We ran DFT-PBEsol on rhombohedral Ag3In4 in R-3m and found that its density is 8.855 g/cm³, its mean distance to the nearest neighbour is 2.871 Å, its lattice constant a is 3.247 Å, its lattice constant c is 48.24 Å and its mean distance from the In site to its 12 nearest neighbours is 3.145 Å. We ran DFT-PBEsol on orthorhombic Cs2Zn3Cd5P2As4 in Fmm2 and found that its volume is 24.6 Å³/atom. When monoclinic CrWN2 in Cm (-0.75% (001) biaxial strain) is calculated with DFT-PBEsol, the net magnetic moment is 0.00 μB/atom. When trigonal Bi2CN2O2 in P-3m1 is calculated with PET-OMat-S (machine-learned potential), the volume is 16.0 Å³/atom. When orthorhombic InAl3P3Sb in Pmm2 (lattice fixed to that of InAl3P3As) is calculated with DFT (LDA), the calculated band gap is 0.68 eV. When tetragonal Ac2Y4O8IBr in I4/mmm is calculated with MACE-MPA-0+D3(BJ) (machine-learned potential), the formation energy is -3.32 eV/atom. We ran DFT (LDA) on orthorhombic MgTiCdGa in Pmmm and found that its volume is 16.9 Å³/atom. We ran WC on HfMnIrRh in F-43m and found that its density of states within about 0.2 eV of the Fermi level is 0.351 states/eV per atom, its mean Fermi velocity is 3.842 10⁵ m/s, its spin polarisation near the Fermi level is -39.06 % and its largest spin moment on one atom is 3.878 μB.